Simulation summary

compound  system  method  remark  s-projected atomic spin population (PAW sphere) [electrons]  p-orbital spin population in the atom's PAW sphere [electrons]  atomic d spin population ρ$_d$ within the PAW radius [electrons]
a-InGaZnO$_4$ (low density, 5.53 g/cc)  In atom (neighbours O at 2.09, 2.13, 2.18, 2.18, 2.19 and 2.19 Å; nearest metal Zn at 2.96 Å; 4.18 Å from the defect) at interstitial H (charge 0; as H on metal; nearest metals Zn at 1.7 Å, Zn at 1.8 Å, Ga at 2.6 Å, Ga at 3.3 Å and Zn at 3.3 Å)  LAK on r2SCAN geometries  a learned potential made the glass; this form is never the stable one in HSE06  -0.003  0.001  0.005